First-principles data

the reaction Ru(acac)2(CO)2* → Ru(acac)(CO)2* + acac* on Ru(10-15) precovered with 4.1 CH3 per nm², 1.69 nm² cell, acac: acetylacetonate
functional: RPBE//rev-vdW-DF2
remark: the clean surface was searched harder than the layer; DFT didn't follow the whole path; the clean surface's value is doubtful
transition-state energy relative to that on the clean surface, both referenced to the gas phase: 2.51 eV